ruthenium metal (Ru) [P6_3/mmc, No. 194], ordered alloy with As on 1 of 16 Ru sites, charge-neutral Ru15As cell with P-6m2 symmetry, under [0001] uniaxial tensile stress, remaining stresses zero
functional: r2SCAN
remark: run without spin, though a magnetic state lies lower at the highest stress
transverse strain ε_[2-1-10] under an applied tensile strain of 11.1%: -2.1 %
transverse strain ε_[2-1-10] under an applied tensile strain of 12.5%: -2.4 %
transverse strain ε_[2-1-10] under an applied tensile strain of 15%: -2.8 %

LiF [Fm-3m], in tension along [100], other stresses relaxed
functional: r2SCAN
transverse strain ε_[010] under an applied tensile strain of 1%: -0.2 %
transverse strain ε_[010] under an applied tensile strain of 2.5%: -0.6 %
transverse strain ε_[010] under an applied tensile strain of 5%: -1.2 %
transverse strain ε_[010] under an applied tensile strain of 7.5%: -1.6 %

iridium monosilicide (IrSi) [Pnma, No. 62], MnP prototype, b < a < c setting, [010] tensile loading, other stresses relaxed to zero
functional: r2SCAN
remark: past the first instability in r2SCAN
transverse strain ε⊥ orthogonal to [100] and the load under an applied tensile strain of 17.5%: -8.1 %
transverse strain ε⊥ orthogonal to [100] and the load under an applied tensile strain of 20%: -9.2 %
transverse strain ε⊥ orthogonal to [100] and the load under an applied tensile strain of 22.5%: -10.6 %
transverse strain ε⊥ orthogonal to [100] and the load under an applied tensile strain of 25%: -12.5 %
transverse strain ε⊥ orthogonal to [100] and the load under an applied tensile strain of 26.1%: -13.5 %
transverse strain ε⊥ orthogonal to [100] and the load under an applied tensile strain of 27.5%: -14.8 %

TiAl [P4/mmm], L10 structure, in tension along [110], other stresses relaxed
functional: r2SCAN
remark: past the first instability in r2SCAN
transverse strain ε⊥ orthogonal to [001] and the load under an applied tensile strain of 16.2%: -1.1 %
transverse strain ε⊥ orthogonal to [001] and the load under an applied tensile strain of 17.5%: -0.9 %